With r2SCAN+rVV10, we obtain for aniline adsorbed on Cu(100), with half a layer of Cl in fourfold hollows (c(2×2)) (not dissociated, surface concentration 0.99E14 cm-2) a d$_{min}$(C_ads···Cl_surf), nonbonded of 3.26 Å and a maximum change in C–N bond length upon adsorption of -0.011 Å.